Calculated properties

At the DFT (r2SCAN) level, orthorhombic Zn₄Mg₄Ba₃ in Immm, No. 71 shows an abs. cross section per particle volume (small sphere in water, 400–700 nm) of 22 μm²/μm³ and an abs. cross section per particle volume (small sphere in water, 700–1350 nm) of 5.4 μm²/μm³.

According to DFT (r2SCAN), tetragonal Al₂AuPdSr in P4/nmm, No. 129 has a g(EF) of 0.52 per eV per atom.

According to DFT (r2SCAN), rhombohedral Ga₂PdLa in R-3m, No. 166 has a width of the hyperbolic region of 0.00 eV and a mean ε2 over 800–2500 nm (interband only, no Drude term) of 37.

At the r²SCAN+rVV10 shifted to the HSE06 gap level, Rb2UOS3 in Immm shows a long-wavelength refractive index of 2.38, an optical dielectric constant of 5.66, an optical constant n at 589 nm of 2.78, a long-wavelength Δn of 0.436, a 589 nm birefringence of 0.958 and a direct absorption onset at α = 1 μm⁻¹ of 1.70 eV.

According to DFT (r2SCAN), monoclinic Ti₃La₂O₉ in C2/m, No. 12 has a me* of 0.78 m0.

According to r²SCAN+rVV10, hexagonal BeNiLa₂I in P-6m2, No. 187 has a maximum iodine nuclear quadrupole resonance (NQR) frequency of 62.0 MHz.

According to hybrid DFT (HSE06), orthorhombic MnAs₃O₉ in C222₁, No. 20 has a calculated smallest direct band-gap energy Eg,dir of 2.23 eV.

At the r²SCAN+U+rVV10 level, triclinic AcMnTl₂Cl₈ in P-1, No. 2 shows a modulus of the Mn atomic spin moment with SO coupling of 3.72 Bohr magnetons.